{"formula": "amorphous form of In2O3", "case": "In atom (neighbours O at 2.07, 2.12, 2.17, 2.19 and 2.20 Å; nearest metal In at 3.19 Å; 3.43 Å from the defect) at an O vacancy (charge +1; the missing O was bonded to 4 In; nearest metals In at 2.0 Å, In at 2.2 Å, In at 2.3 Å, In at 2.7 Å and In at 3.4 Å)", "xc": "LAK on r2SCAN geometries", "remark": "a learned potential made the glass; it may ionize in a larger cell; this form is never the stable one in HSE06", "s-projected atomic spin population (PAW sphere) [electrons]": 0.004, "p contribution to the atom's net spin in its projector augmented-wave (PAW) sphere [electrons]": 0.000, "d-projected spin population within the atomic PAW sphere [electrons]": 0.000}
{"formula": "Σ3 (111)[1-10] symmetric tilt grain boundary in bcc W", "xc": "RPBE", "remark": "the same calculation in r2SCAN missed its lab check", "σ_GB (grain boundary energy) [J m⁻²]": 2.274}
{"formula": "4H-SiC", "sg": "P63mc", "case": "Zr on C's site, 4H polytype, quasi-cubic (k) C site, charge +2, Zr relaxed off the site", "xc": "DFT (r2SCAN)", "3rd shortest Zr–Si distance, counting neighbors of Zr and of its unrelaxed position [Å]": 2.49, "longitudinal spring constant between zirconium and its 3rd nearest silicon atom among the neighbors of its relaxed and initial positions [eV/Å²]": 12.3, "d(Zr–Si) for the 4th closest Si atom among the neighbours of Zr and of its initial site [Å]": 2.65, "radial force constant for the 4th shortest Zr–Si contact (counting Si atoms neighbouring Zr or its unrelaxed site) [eV/Å²]": 6.9}
{"formula": "the reaction SiH(CH3)3* → SiH(CH3)2* + CH3* on Ru(0001) precovered with 11.8 Si per nm²", "case": "1.02 nm² cell", "xc": "harmonic transition-state theory on RPBE//rev-vdW-DF2", "remark": "the barrier may be too high, as the path starts above the reactants' lowest state; counts from the reactant's rearranged layer; the top may be too high, as its layer is in a higher form than the reactant's; may be too fast, as any rise to the separated fragments isn't counted", "base-10 logarithm of the reactive sticking coefficient at 300 °C": -20.4}